Simulation summary

According to r2SCAN with HSE06 band edges, Si-site Cr (Cr_Si) in zinc-blende GeSi (remark: unreliable, as a larger cell changes the relaxation energy greatly; this method missed its lab check on levels) has a mean phonon energy (hole capture at charge -1) of 27 meV.